Calculated properties

When GaBP₂ (P3m1) is calculated with HSE06 hybrid DFT, the calculated minimum direct band gap is 1.207 eV. When hydrogen bromide phase III (Cmc2₁) (at 1.5 GPa) is calculated with MS1, the calculated minimum direct band gap is 5.625 eV. When In₂Al₂PSb₂As (C2) is calculated with r2SCAN meta-GGA, the calculated minimum direct band gap is 1.246 eV. When Ag2ScGaSe2Te2 (C2) is calculated with HSE06 hybrid DFT, the calculated minimum direct band gap is 2.184 eV. We ran r2SCAN meta-GGA on Ba2NF (R-3m) (at 6 GPa) and found that its calculated minimum direct band gap is 0.965 eV. We ran HISS+SOC on BiSbTe3 (P2/m) (at 1 GPa) (remark: doubtful: the k-points may have missed a band edge, or a crossing of bands) and found that its calculated minimum direct band gap is 0.447 eV. We ran HSE06 hybrid DFT on Sn₂CdS₂Se (P3m1) and found that its calculated minimum direct band gap is 0.566 eV and its hole effective mass mh* harmonically averaged over directions is 0.371 mₑ. We ran DD-r2SCANH on H₃SBr (R3m) (+3% uniaxial strain parallel to [11̄00]) and found that its calculated minimum direct band gap is 6.844 eV.